Calculated properties

CaPdCd (Pnma) by DFT-LDA → density of electronic states g(E) within roughly 0.4 eV on either side of the Fermi level 0.421 states/eV per atom
intermetallic Sc2Fe3Ir (R-3m, no. 166) by DFT-LDA → density of electronic states g(E) within roughly 0.4 eV on either side of the Fermi level 0.919 states/eV per atom, spin polarisation of the electronic states near the Fermi level -12.81 %, max. atomic spin moment ms 2.038 μB